Simulation summary

PtPdSe2 (space group P-3m1, trigonal) / PBE / density of electronic states g(E) within roughly 0.2 eV on either side of the Fermi level 0.506 states/eV per atom / average electron speed at the Fermi level 4.307 10⁵ m/s
Pb2ScTaS6 (space group C2/m), +1% uniaxial strain along [100] / PET-OMat-S (machine-learned potential) / strain energy per atom 0.515 meV/atom / tension-positive uniaxial stress 0.716 GPa